Task: estimate the r²SCAN+U and HSE06 result for F6InMgMo (P-31c).
Answer: wavenumber of the most intense infrared band 415 1/cm, intensity of the strongest IR band 894 km/mol, total infrared intensity 2507 km/mol and max. polar LO freq. 539 1/cm